Crystal & Symmetry & Method & Mean atomic volume [Å³/atom] \\
\hline
IrMn$_3$ & P6$_3$/mmc & GGA-PBEsol & 11 \\